compound, system, method, remark, "free-surface segregation energy (substitutional, bulk CoSi2 reference, solute on the CoSi2 fracture face, negative = binding) [eV]"
substitutional Mn on the Si site at the Si-terminated CoSi2(111)/β-Si3N4(0001) coincidence interface, "1 solute per 0.49 nm², 4:1 surface unit cell match, twist angle 0°, Si3N4 strain -1.2% and -1.2%", DFT (r2SCAN), "not checked against measurements; an idealized interface, with no sites tried inside the Si3N4; the fracture surfaces are metastable", -0.62